Calculated properties

Crystal	Case	Method	Remark	Result
Sc-doped polar orthorhombic ZrO2 (Pca2₁) with Sc on 6.25% of cation sites and charge-compensating vacancies on 1.56% of O sites	zero stress, single Zr30Sc2O63 SQS, single domain, axis 1 ∥ long axis, axis 3 ∥ P (fluorite reference)	LDA	not checked against measurements	piezoelectric constant e33 -1.57 C/m²; piezoelectric constant e31 -0.88 C/m²; piezoelectric constant e32 -1.57 C/m²; piezoelectric constant e15 -0.13 C/m²; piezoelectric constant e24 0.78 C/m²
wurtzite AlN with Zn on 2.08% of the cation sites and O on 2.08% of the anion sites	stress-free, one quasi-random Al47ZnN47O cell, single domain	LDA	not checked against measurements	piezoelectric constant e33 1.63 C/m²; piezoelectric constant e31 -0.65 C/m²; piezoelectric constant e15 -0.36 C/m²; piezoelectric constant e31,f of a clamped film -1.14 C/m²